DFT results

Compound; Symmetry; Functional; G_Hill [GPa]; E_VRH [GPa]; Stiffness matrix element C11 [GPa]; Stiffness matrix element C12 [GPa]; Stiffness matrix element C13 [GPa]; Stiffness matrix element C33 [GPa]
BeGeAs2; R3m; PET-MAD-S 1.6 (machine-learned potential); 49.03; 118.4; 143.2; 37.44; 26.45; 140.8